Computed values

## Li₂In₂SiS₆ (Cc), Li_Si (q = 0), 44-atom cell
r²SCAN+D4 results
computed widest gap near the Fermi level: 1.633 eV
computed gap between filled and empty levels: 0.579 eV
experimental value: undoped Li2In2SiS6 (Cc): band gap = 3.61 eV